* Nb5AlSn2 (I4/mcm), (101) surface, 9.2 Å film: r²SCAN surface formation energy 1.91 J m⁻²
* Al7La6 (R-3m, rhombohedral): PET-OMAD-S (machine-learned potential) K0 51 GPa
* PdNiTi2 (Cmmm, orthorhombic): GGA-PBEsol D(E) averaged from about 0.4 eV below to about 0.4 eV above EF 1.218 states/eV per atom, G_VRH 52.74 GPa, VRH Young's modulus 143.7 GPa, ν_VRH 0.362, aggregate compressional wave velocity VP 5.607 km/s, speed of sound (shear waves, polycrystal) 2.608 km/s
* Ca4Sb2N (I4/mmm), (100) surface, 4.7 Å film: GGA-PBEsol (remark: doubtful) D(E) averaged from about 0.2 eV below to about 0.2 eV above EF 0.958 states/eV per atom
* NbNi2Al (P63/mmc), Ga substituting for Al, 1 in 8: PET-MAD-S 1.6 (machine-learned potential) substitution energy 0.30 eV
* In (P63/m), (11-20) surface, 8.8 Å film: PET-OMat-S (machine-learned potential) surface formation energy 0.25 J m⁻² [experiment: In (phase not stated): mean surface energy = 0.674 J/m² (high temperature, printed temperature unit doubtful)]
* BiCa4Te2Br (I4/mmm, tetragonal): r2SCAN+D3(BJ)-ATM+SOC (remark: doubtful: it includes the strain energy of another functional's geometry) E_f -1.76 eV/atom
* Zn8Se4TeS3 (R3m, rhombohedral): B1WC (remark: doubtful: it includes the strain energy of another functional's geometry) energy relative to the composition-weighted average of Zn2SeTe and Zn2SeS in their R3m forms 14.09 meV/atom
* Al4Ga3N3As4 (Imm2, orthorhombic), Si dopant on an As site (site 2 of 4), x_Si = 12.5%: GGA-PBEsol D(E) averaged from about 0.4 eV below to about 0.4 eV above EF 0.156 states/eV per atom
* Y2NiGe (P21/m), (010) surface, 8.2 Å film: r²SCAN D(E) averaged from about 0.2 eV below to about 0.2 eV above EF 0.414 states/eV per atom
* Na2ZnPH (P21/m): HSE unit cell dimension a 6.288 angstrom, lattice constant b 4.023 angstrom, c lattice constant 7.132 angstrom, ρ_calc 2.769 g/cc, mean nearest-neighbor separation 2.201 angstrom, ∠(a, c) of the conventional cell 107.7 deg
* HfTi2Ru4Al (Pmmm): r²SCAN ρ_calc 9.914 g/cc, mean nearest-neighbor separation 2.623 angstrom, unit cell dimension a 3.117 angstrom, lattice constant b 4.352 angstrom, c lattice constant 8.711 angstrom, avg. distance from Hf to its 8 NNs 2.703 angstrom